{"compound": "O8SnZr3", "space_group": "P1", "method": "a calculation of effective masses (r2SCAN on HSE06's structure, without spin-orbit coupling)", "holes' distance to the next band at their edge [eV]": 0.30}
{"compound": "EuMgO8Si2Sr2", "space_group": "P-1", "method": "DFT-HSE06", "computed least direct gap [eV]": 2.97}
{"compound": "Ga6O12Sr4Te", "space_group": "I-43m", "method": "DFT-r2SCAN", "bulk modulus [GPa]": 80}
{"compound": "ScSe3Sn", "space_group": "P-31m", "system": "start: r²SCAN, carriers: holes", "method": "G0W0@r2SCAN", "hole mass by G0W0, in the lightest direction [mₑ]": 0.90, "hole mass by G0W0, in the heaviest direction [mₑ]": 1.44, "assured density-of-states mass of the holes by G0W0 [mₑ]": 3.68, "complexity factor of the holes by G0W0": 5.4, "assured complexity factor of the holes by G0W0": 5.4}
{"compound": "Fe2O5Ti", "space_group": "Cmcm", "method": "r2SCAN+U", "largest atomic moment [μB]": 3.90, "magnetisation [T]": 0.00, "lead of parallel spins over the best other order [meV per magnetic atom]": -116}
{"compound": "F3O9TaW3", "space_group": "R3m", "system": "non-spin-polarized", "method": "DFT-r2SCAN", "density [g/cm³]": 6.70, "cohesive energy [eV/atom]": 6.38, "states at Fermi level [per eV per atom]": 0.181}
{"compound": "AgAu2K2", "space_group": "Cmce", "method": "r2SCAN+rVV10", "density [g/cm³]": 7.15, "energy above competing phases [meV/atom]": 15, "cohesive energy [eV/atom]": 2.73, "states at Fermi level [per eV per atom]": 0.28}
{"compound": "CoReTb", "space_group": "Imma", "method": "DFT-r2SCAN", "remark": "4f levels left out", "computed band gap [eV]": 0.00}
{"compound": "B2BeBi2O7", "space_group": "P-421m", "method": "r2SCAN+rVV10", "formation energy [eV/atom]": -2.18}
{"compound": "In2O11Ta4", "space_group": "R-3c", "method": "Meep, on r2SCAN with the gap of HSE06", "efficiency of a flat lens's zone at 532 nm [%]": 58}
{"compound": "LiErMgWN4", "space_group": "Pc", "method": "DFT-r2SCAN", "shear modulus [GPa]": 39, "Young's modulus [GPa]": 103}
{"compound": "ZnPdO3", "space_group": "R3c", "system": "(11-20) surface", "method": "r2SCAN+rVV10", "surface energy [J/m2]": 1.96}
{"compound": "Ga3Lu", "space_group": "Pm-3m", "system": "(211) slab", "method": "DFT-PBEsol", "surface energy [J/m2]": 1.08}
{"compound": "Al2N11ZnZr7", "space_group": "Cm", "system": "wavelength: 555, thickness: 200", "method": "r2SCAN, for the best-conducting or the mean polarisation", "remark": "above a zero of ε1 at 1.72 eV that is too damped to count", "energy of the lowest plasmon for the best-conducting or the mean polarisation [eV]": 15.52}
{"compound": "NdScTe6", "space_group": "Pmmn", "method": "r2SCAN+rVV10, for the best-conducting or the mean polarisation", "energy of the lowest plasmon for the best-conducting or the mean polarisation [eV]": 16.41}
{"compound": "W2MoAl2Si4", "space_group": "C222", "method": "DFT-r2SCAN", "magnetic moment [μB/atom]": 0.00}